{"formula": "alpha-aluminum oxide", "case": "C–F complex (C_Al–F_O), charge +3, spin 1/2, about C1 symmetry, nucleus: Al with 5 O at 1.81 to 2.00 Å, 2.0 Å from the atom with the most spin", "xc": "DFT-HSE06", "remark": "the isotropic part lacks core polarization", "²⁷Al Fermi contact coupling A_iso [MHz]": -12.6, "²⁷Al dipolar hyperfine coupling b (A_∥ = a_iso + 2b) [MHz]": 0.95}
{"formula": "wurtzite aluminum nitride", "sg": "P63mc", "case": "Ga–N complex (Ga_Al–N_i), charge +2, spin 1/2, about C1 symmetry, nucleus: Al with 5 N at 1.85 to 2.27 Å, 1.94 Å from the atom with the most spin", "xc": "PBEsol on HSE06 geometries", "remark": "the isotropic part lacks core polarization", "²⁷Al Fermi contact coupling A_iso [MHz]": 9.13, "²⁷Al dipolar hyperfine coupling b (A_∥ = a_iso + 2b) [MHz]": 3.55}